Q: What does r2SCAN+rVV10 give for the reaction O-H* + GeCl4 → O-GeCl3* + HCl on amorphous SiO2 film surface with an areal OH density of 4.1/nm² (1.45 nm² supercell) (remark: one patch of a glass that a learned potential made; the slab has a lower form)?
A: The net Bader charge of the reacting Ge atom at the TS is 2.06 e and the net Bader charge of the reacting Cl atom at the TS is -0.68 e.